First-principles data

Task: estimate the PET-MAD-S 1.6 (machine-learned potential) result for AlZn₂AgLa₄ [R-3m, rhombohedral].
Answer: bulk modulus 48 GPa

Q: What does PET-OMat-S+D3(BJ) (machine-learned potential) give for LiNaCs₂Se₂ [P-4m2, tetragonal]?
A: The bulk modulus is 21 GPa.

Q: What does MACE-MPA-0 (machine-learned potential) give for BaCuBi [I41md]?
A: The bulk modulus is 34 GPa.

Q: What does MACE-MPA-0+D3(BJ) (machine-learned potential) give for PbGa₂Br₆ [R3, rhombohedral]?
A: The bulk modulus is 9 GPa.